Compound & Case & Theory & Remark & Result \\
\hline
H-terminated Si(100)-(2×1) (one H per dimer atom) & etch step (*Si)2SiI2 → the surface without it + SiI2(g) (SiI2 leaving; once the site has reacted with 1 HI), simulation cell of 1.18 nm² & r2SCAN+rVV10 & - & change in outward dipole moment per cell after the reaction step and removal of any gaseous product, relative to the surface before the step 0.02 e Å \\
Si0.5Ge0.5(100)-(2×1), with one H on each dimer atom & etch step H2O2(g) → H2O (near the surface, with no covalent bond to it) + O (on the site's neighbour Ge and a further Ge), with the surface's Ge-Ge parted (the first reaction of H2O2 near the Si-Ge back bond of (*Ge)(*GeH)(*Si)SiH), near the site: one Ge that starts bonded to Si at 2.40, Ge at 2.43, Ge at 2.45 and Ge at 2.45 Å, 1.22 nm² cell & r2SCAN+rVV10 & a structure isn't fully relaxed; one random arrangement of the alloy & dipole change Δμ per cell along the outward surface normal (adsorbed-product state minus starting surface) -0.37 e Å \\